DFT results

With HSE06-D3(BJ)//r2SCAN+rVV10, we obtain for the etch step (*Si)2(*SiH)Si(NH2) + HBr(g) → (*Si)2SiBr(NH2) + *SiH2 (HBr breaking the Si-Si dimer bond) on Si(100)-(2×1), with one NH2 and one H on each dimer, and every NH2 on the same side of the row (1.18 nm² cell) (remark: its k-points omit Γ, so the gap may be too wide) a computed thin-slab energy gap before the reaction step, taking surface states into account of 1.96 eV, a slab valence band maximum (VBM) including surface states, relative to vacuum, before reaction of -4.84 eV, an E<sub>LUMO</sub> − E<sub>vac</sub> of the slab before reaction of -2.87 eV, a computed E<sub>gap</sub> (thin slab, incl. surface states, TS) of 2.04 eV and a computed gap between the highest occupied and lowest unoccupied levels of the thin slab with adsorbed products, including surface states of 2.06 eV.
With HSE06-D3(BJ)//r2SCAN+rVV10, we obtain for the etch step (*N)2(*NH)SiF + HF(g) → (*N)2SiF2···*NH2 (HF adding across the Si-N back bond (to *NH)) on β-phase Si<sub>3</sub>N<sub>4</sub> (0001) surface functionalized with fluorine at 6.0 atoms/nm² and NH at 6.0 groups/nm² (simulation cell of 1.50 nm²) (remark: one edge is a state of the slab's back) a computed thin-slab energy gap before the reaction step, taking surface states into account of 5.01 eV, a slab valence band maximum (VBM) including surface states, relative to vacuum, before reaction of -6.91 eV, an E<sub>LUMO</sub> − E<sub>vac</sub> of the slab before reaction of -1.90 eV, a computed E<sub>gap</sub> (thin slab, incl. surface states, TS) of 4.98 eV and a computed gap between the highest occupied and lowest unoccupied levels of the thin slab with adsorbed products, including surface states of 5.01 eV.
With r2SCAN+rVV10, we obtain for the etch step (*O)3Si(OH) + HF(g) → (*O)2SiF(OH) + *OH (HF breaking the Si-O back bond) on SiO<sub>2</sub> (amorphous, free surface OH: 1.4 nm⁻²) (Si center with Si-O distances of 1.62, 1.64, 1.64 and 1.66 Å before reaction, 1.64 Å bond cleaved, 1.45 nm² simulation cell) (remark: one patch of a glass that a learned potential made; one site of one small amorphous model; the surface is metastable, as it has a lower form) a computed thin-slab energy gap before the reaction step, taking surface states into account of 5.79 eV and a computed gap between the highest occupied and lowest unoccupied levels of the thin slab with adsorbed products, including surface states of 5.91 eV.